First-principles data

compound; space group; case; theory; result
trigonal S1 Te1 W1; P-3m1, trigonal; (0001) biaxial strain, ε = -0.75%; PBE+D3(BJ); "strain energy 1.713 meV atom⁻¹; half-trace of the in-plane stress tensor (compression negative) -1.716 GPa"
L12 TiZn3; -; -; PET-OMAD-S (machine-learned potential); "Hill-averaged shear modulus GH 49.32 GPa; Young's modulus (Voigt–Reuss–Hill average) 125.5 GPa; elastic stiffness coefficient c11 126.0 GPa; elastic stiffness coefficient c12 74.89 GPa; elastic stiffness coefficient c44 76.46 GPa; Voigt-Reuss-Hill Poisson ratio ν_VRH 0.272"